Relaxed structures from a DFT study of the gas-phase addition Mo((CH3)3CN)2Cl2 + SiH4 → Mo((CH3)3CNH)((CH3)3CN)(SiH3)Cl2

They can include metastable forms and fragments. Learned potentials proposed many of the starting structures.

A free molecule (8 C, 2 Cl, 22 H, 1 Mo, 2 N and 1 Si atoms, singlet), relaxed in ωB97X-D3(BJ):
36
pbc="F F F"
Mo -0.166 0.183 -0.925
C -2.168 2.428 -0.391
H -1.16 2.853 -0.532
H -2.858 3.272 -0.245
H -2.47 1.908 -1.313
C -2.216 1.494 0.822
C -1.81 2.244 2.094
H -1.808 1.569 2.965
H -2.519 3.061 2.299
H -0.803 2.676 1.989
C -3.612 0.875 0.963
H -3.649 0.185 1.821
H -3.874 0.315 0.052
H -4.365 1.662 1.125
N -1.263 0.389 0.596
H -1.152 -0.203 1.41
C 1.127 -3.477 -0.856
H 0.538 -3.444 -1.784
H 1.866 -4.29 -0.935
H 0.449 -3.699 -0.018
C 1.848 -2.143 -0.633
C 2.611 -2.129 0.697
H 3.089 -1.151 0.858
H 1.932 -2.331 1.539
H 3.393 -2.903 0.684
C 2.768 -1.799 -1.809
H 3.564 -2.555 -1.895
H 3.228 -0.811 -1.663
H 2.197 -1.774 -2.749
N 0.827 -1.112 -0.556
Cl 0.898 1.508 -2.588
Cl -1.653 -0.357 -2.673
Si 1.534 1.659 0.204
H 1.593 1.355 1.671
H 2.906 1.447 -0.319
H 1.178 3.098 0.094
